First-principles data

Calculations on Ti5Si3O (space group P6_3/mcm) with r2SCAN yield a density of 4.64 g/cm³, an energy above competing phases of -54 meV/atom, a cohesive energy of 5.79 eV/atom and a states at Fermi level of 0.53 per eV per atom.